cubic diamond (C), substitutional Fe atom, charge +1, spin 1/2, about D2d symmetry, nucleus: C with 4 C at 1.54 Å, 3.56 Å from the atom with the most spin, mean of 2 alike; DD-PBE0 on HSE06 geometries; isotropic ¹³C hyperfine coupling a: 0.33 MHz; axial ¹³C hyperfine coupling b (A∥ = a + 2b): 0.53 MHz; net spin on the atom (in its Voronoi cell): 0.000 electrons
4H-SiC, Cl-N pair (Cl_{C}–N_{C}), 4H polytype, charge +1, spin 1/2, on the hexagonal site of C and the hexagonal site of C, about C1 symmetry, nucleus: C with 4 Si at 1.83 to 1.90 Å, 1.83 Å from the atom with the most spin; PBEsol on HSE06 geometries; isotropic ¹³C hyperfine coupling a: 23.6 MHz; axial ¹³C hyperfine coupling b (A∥ = a + 2b): 1.84 MHz; net spin on the atom (in its Voronoi cell): 0.028 electrons